Calculated properties

Calculations on a (101̄0)-oriented wurtzite InSb surface (4.0 Å thin film) with DFT (PBE) yield an ionization potential (IP) of 4.66 eV. When InSb (F-43m) is measured, the ionisation energy is 4.77 eV.